Computed values

| compound | symmetry | theory | remark | energy of mixing from PbTe2 and GeTe2 in the I4/mcm structure [meV/atom] |
|---|---|---|---|---|
| Pb3GeTe8 | P422 | PET-MAD-S 1.6 (machine-learned potential) | doubtful: the cell and its end members may not have kept one structure | 9.532 |